ScPd3(100) [Pm-3m]/SrTiO3(100) [Pm-3m] was studied in r2SCAN+rVV10 (remark: this method failed a lab check: work of separation), where its interface separation energy equals 2.01 J m-2.
PbF2(110) [Fm-3m]/InAs(110) [F-43m], coincidence cell 2 was studied in r2SCAN+rVV10, where its interface separation energy equals 0.580 J m-2, its minimum atom–atom distance between film and substrate equals 2.15 Å and its interface dipole equals -0.934 eV.
ZnAl2S4(110) [Fd-3m]/K2S3(100) [Cmc21] was studied in r2SCAN+rVV10, where its interface separation energy equals 0.619 J m-2, its minimum atom–atom distance between film and substrate equals 2.37 Å and its interface dipole equals 0.945 eV.
Within r2SCAN+rVV10, InGaP2(100) [P-4m2] [zincblende (110)]/ZnAl2S4(110) [Fd-3m] is found to have an interface separation energy of 0.653 J m-2, a minimum atom–atom distance between film and substrate of 2.34 Å and an interface dipole of -0.0347 eV.
Within r2SCAN+rVV10, Ta-terminated tungsten carbide-structured TaN(10−11) covered by W(110) is found to have a work of interfacial separation per unit area of 5.33 J m-2, a W_adh (upper limit 2 × metal surface energy) of 5.33 J m-2, a contact angle of 68.7 ° and an interfacial separation of 2.24 Å.
I41/amd TiO2(112) on I41/a CaWO4(001) was studied in r2SCAN+rVV10, where its interface separation energy equals 1.60 J m-2, its minimum atom–atom distance between film and substrate equals 2.15 Å and its interface dipole equals 0.968 eV.
Within r2SCAN+rVV10, MoS2(0001) [R3m]/Ca4As2O(001) [I4/mmm] is found to have an interface separation energy of 0.529 J m-2, a minimum atom–atom distance between film and substrate of 2.95 Å and an interface dipole of 1.02 eV.
Within r2SCAN+rVV10, PdCoO2(0001) [R-3m]/AlSb(111)B [F-43m], coincidence cell 2 (remark: this method failed a lab check: work of separation) is found to have an interface separation energy of 4.08 J m-2.
Within r2SCAN+rVV10, NaCl(110) [Fm-3m]/GaN(110) [F-43m] is found to have an interface separation energy of 0.731 J m-2, a minimum atom–atom distance between film and substrate of 2.32 Å and an interface dipole of -1.55 eV.
CoSi2(111) [Fm-3m]/NbGa3(001) [I4/mmm], coincidence cell 2 was studied in r2SCAN+rVV10, where its interface separation energy equals 2.74 J m-2, its minimum atom–atom distance between film and substrate equals 2.37 Å and its work function of CoSi2 minus that of NbGa3 equals 0.818 eV.
Within r2SCAN+rVV10, P63/mmc BN(0001) on R3m ZrCl2(0001) is found to have an interface separation energy of 0.311 J m-2, a minimum atom–atom distance between film and substrate of 3.33 Å and an interface dipole of -0.0326 eV.
Within r2SCAN+rVV10, ZnS(100) [F-43m]/MgIn2S4(100) [Fd-3m] is found to have an interface separation energy of 1.74 J m-2, a minimum atom–atom distance between film and substrate of 2.33 Å and an interface dipole of 0.661 eV.